DFT results

Compound & Space group & Case & Theory & Result & lab value \\
\hline
Ti6HfAl & P-3m1, #164 & 2 + 2 superlattice & PET-OMAD-S (machine-learned potential) & B_0 107 GPa & - \\
RhPtAg & P2/m, #10 & 1 + 1 superlattice & MACE-MPA-0 (machine-learned potential) & arithmetic mean of the Voigt and Reuss shear moduli 61.91 GPa; Hill Young's modulus E_H 165.6 GPa; VRH Poisson's ratio 0.337; longitudinal wave speed c_L in a polycrystal 4.206 km s⁻¹; aggregate shear-wave velocity V_S 2.084 km s⁻¹; Debye temperature from elastic wave velocities 277.8 K & - \\
IrSnS & P21/c, #14 & - & HSE06 & electron band mass 1.88 m0 & - \\
InCrFCl2 & P4/mmm, #123 & - & PBEsol+DMFT & largest long-lived d-shell local moment in the paramagnetic state 3.909 μB; largest instantaneous d-electron local moment 3.944 μB & - \\
K6OSeS & P-3m1, #164 & 2 + 2 superlattice & PBEsol & single-crystal elastic constant C33 37.08 GPa; single-crystal elastic constant C44 13.22 GPa; median of the energy distribution of optical transitions 5.550 eV; VRH Poisson's ratio 0.250; longitudinal wave speed c_L in a polycrystal 3.949 km s⁻¹; aggregate shear-wave velocity V_S 2.279 km s⁻¹ & - \\
PdPtNi2Ge2 & P21/m & 2 + 2 superlattice & PBEsol & D(E) averaged from about 0.4 eV below to about 0.4 eV above E_F 0.246 states/eV per atom & - \\
ordered SrYAgSe0.5S0.5Te2 & Amm2, #38 & - & r²SCAN & mass per unit volume 5.759 g/cm^3; average nearest-neighbour interatomic distance 2.797 Å; lattice parameter a 10.76 Å; lattice parameter b 4.384 Å; cell length c 14.56 Å; average bond length from Ag to its 4 closest atoms 2.698 Å & - \\
ZrMoSe4 & Cm, #8 & - & rVV10 & D(E) averaged from about 0.4 eV below to about 0.4 eV above E_F 0.631 states/eV per atom & - \\
CeAgOS & P4/nmm, #129 & - & MACE-MPA-0 (machine-learned potential) & B_0 78 GPa & - \\
W2IrCo & P4/mmm & - & TASK & D(E) averaged from about 0.4 eV below to about 0.4 eV above E_F 0.505 states/eV per atom & - \\
ZrO2 & P42/nmc & - & PBEsol & computed energy gap 4.00 eV & band gap 5.8 eV (tetragonal) \\
Ti2FeRh & Fm-3m, #225 & - & WC & D(E) averaged from about 0.4 eV below to about 0.4 eV above E_F 0.980 states/eV per atom; spin polarization near E_F 18.83 %; maximum site-projected spin moment 0.731 μB; E_MCA (positive: easy axis, negative: easy plane) 0.000 meV per atom; K_u 0.000 MJ/m³; orbital moment m_orb of the most strongly magnetic element 0.011 μB & - \\
MoSi2-type Cr2Al & - & - & rSCAN & D(E) averaged from about 0.4 eV below to about 0.4 eV above E_F 0.718 states/eV per atom & - \\
MAX-phase Ti2GaN & - & - & SOGGA & computed energy gap 0.00 eV & - \\
MoPt2-type WPt2 & - & - & LDA & D(E) averaged from about 0.4 eV below to about 0.4 eV above E_F 0.528 states/eV per atom & - \\
V2Cr2GaSnC2 & P-3m1, #164 & 2 + 2 superlattice & PET-OMat-S (machine-learned potential) & B_0 142 GPa & - \\